Si(111) with a full monolayer of H, one bound to each top Si atom, Cl atom (in ClF, which has no bond to the surface; bonded to F) of reacted ClF3 (split into ClF (with no bond to the surface) and 2 × F (on Si)), adsorption density 0.87 nm⁻² | PBEsol ΔSCF on r2SCAN+rVV10 geometries (remark: other products may be lower; less sure, as electrons probably drifted into a level that the hole pulls down; a charge-transfer final state, so the main line may lie higher) | Cl 2p3/2 BE (vs. E_vac of the adsorbate-free surface, one-point calibration to experiment): 204.23 eV